DFT results

[r2SCAN] Li13InNb14O28 (No. 146): net spin moment = 0.00 Bohr magnetons per atom
[r2SCAN] CsGaSb4 (Pnma): net spin moment = 0.00 Bohr magnetons per atom
[r2SCAN] HfNb3Se2 (No. 8): net spin moment = 0.00 Bohr magnetons per atom
[r2SCAN] LiMoPd3 (No. 107): net spin moment = 0.00 Bohr magnetons per atom
[r2SCAN0] magnesium chromate (No. 167): net spin moment = 0.00 Bohr magnetons per atom
[PBEsol] NaCu4Sb (No. 216): net spin moment = 0.00 Bohr magnetons per atom
[r2SCAN] Y3Hf2N5 (P63/mmc): net spin moment = 0.00 Bohr magnetons per atom
[r2SCAN+rVV10] Ta(SeO3)F3 (No. 143): net spin moment = 0.00 Bohr magnetons per atom
[r2SCAN] K2SnCl3F (No. 9): net spin moment = 0.00 Bohr magnetons per atom
[LDA] Ti13Se12S14 (No. 164): net spin moment = 0.00 Bohr magnetons per atom
[r2SCAN] Ba5BeTa24O66 (No. 143): net spin moment = 0.00 Bohr magnetons per atom
[r2SCAN] SrMg4Ge3 (No. 123): net spin moment = 0.00 Bohr magnetons per atom
[r2SCAN] Ag2Ge2O7 (No. 15): net spin moment = 0.00 Bohr magnetons per atom
[r2SCAN] YPd (Pm-3m): net spin moment = 0.00 Bohr magnetons per atom
[vdW-DF-cx] WMo2Si (P42/mmc): net spin moment = 0.00 Bohr magnetons per atom
[r2SCAN] RbKSi2 (P-42c): net spin moment = 0.00 Bohr magnetons per atom